Simulation summary

## monoclinic hafnium dioxide in #14, lead-on-hafnium substitution, spin magnetic moments of 1 and 0 μB in charge states +1 and 0, respectively
HISS + one-dimensional multiphonon theory with HSE06 coupling results
remark: the host also self-traps holes; from an extrapolated curve; near or past the s-wave limit, so it only shows fast capture; such values missed their lab check badly, and real capture can be far faster
direct multiphonon capture cross-section at 300 K (hole capture at charge 0): 1.2e-14 cm²